Simulation summary

- Sn3S4Se2, P substituting for Se in a sheet, 16.7% P: r²SCAN distance between the outermost atomic planes 3.264 angstrom, average distance from the impurity site to the 3 nearest atoms 2.617 angstrom, relative change in area per atom -0.998 %
- V3S2, Ti_{V} (13-fold site) in a sheet, 6.67% Ti-doped: r²SCAN distance between the outermost atomic planes 4.910 angstrom, average distance from the impurity site to the 13 nearest atoms 2.761 angstrom, relative change in area per atom 0.805 %
- LaHI2, neutral Va_{H} in a sheet, calculated in a cell of 64 atoms: HSE06 distance between the outermost atomic planes 4.372 angstrom, mean outward NN displacement Δr around the defect 0.073 angstrom, maximum host-atom displacement 0.073 angstrom
- ordered NiSe0.5S1.5, neutral Va_{Se} in a sheet, calculated in a cell of 36 atoms: HSE06 distance between the outermost atomic planes 2.734 angstrom, mean outward NN displacement Δr around the defect 0.015 angstrom, maximum host-atom displacement 0.082 angstrom
- InSb2Se, neutral In vacancy in a sheet, 36-atom cell: PBEsol distance between the outermost atomic planes 5.334 angstrom, mean outward NN displacement Δr around the defect -0.529 angstrom, maximum host-atom displacement 0.596 angstrom
- CoC4N2H8O4 (space group C2/m), two-dimensional crystal, layer number N = 1: HSE06+D3 distance between the outermost atomic planes 2.675 angstrom, a 5.452 angstrom, length of lattice vector b 7.738 angstrom
- ordered Hf0.5Zr0.5STe, Sb_{Te} in a sheet, 8.33% Sb-doped: r²SCAN distance between the outermost atomic planes 3.844 angstrom, average distance from the impurity site to the 3 nearest atoms 2.885 angstrom, relative change in area per atom -0.535 %
- MnSnSe4, neutral Se_{Sn} in a sheet, calculated in a cell of 36 atoms: PBEsol distance between the outermost atomic planes 3.058 angstrom, mean outward NN displacement Δr around the defect -0.072 angstrom, maximum host-atom displacement 0.084 angstrom
- NbGeTe4, neutral Te vacancy (next to 2 Nb and 3 Te) in a sheet, 36-atom cell: PBEsol distance between the outermost atomic planes 7.414 angstrom, mean outward NN displacement Δr around the defect -0.039 angstrom, maximum host-atom displacement 0.656 angstrom
- HfVS2Se2, neutral Va_{S} (next to 1 Hf and 2 V) in a sheet, calculated in a cell of 36 atoms: PBEsol distance between the outermost atomic planes 3.229 angstrom, mean outward NN displacement Δr around the defect 0.472 angstrom, maximum host-atom displacement 0.484 angstrom
- ZrSnS4, neutral Va_{Zr} in a sheet, calculated in a cell of 36 atoms: HSE06 distance between the outermost atomic planes 3.246 angstrom, mean outward NN displacement Δr around the defect -0.315 angstrom, maximum host-atom displacement 2.039 angstrom
- HfTeSe4, Y_{Hf} in a sheet, 16.7% Y-doped: r²SCAN distance between the outermost atomic planes 3.306 angstrom, average distance from the impurity site to the 6 nearest atoms 2.854 angstrom, relative change in area per atom 0.677 %
- GeP, neutral P vacancy in a sheet, 48-atom cell: r²SCAN distance between the outermost atomic planes 4.714 angstrom, mean outward NN displacement Δr around the defect -0.149 angstrom, maximum host-atom displacement 0.197 angstrom
- TiSnS3Se, neutral Sn_{Ti} (next to 4 S and 2 Se) in a sheet, calculated in a cell of 36 atoms: HSE06 distance between the outermost atomic planes 3.197 angstrom, mean outward NN displacement Δr around the defect 0.107 angstrom, maximum host-atom displacement 0.199 angstrom
- AgP2VS6, neutral P-on-S antisite (site 2 of 3) in a sheet, 20-atom cell: PBEsol (remark: not the ground state) distance between the outermost atomic planes 4.199 angstrom, maximum host-atom displacement 0.527 angstrom
- Th2S2SeH2 (space group R-3m), two-dimensional crystal, 2 monolayers: r2SCAN+D3(BJ) distance between the outermost atomic planes 17.52 angstrom, average interlayer spacing 10.25 angstrom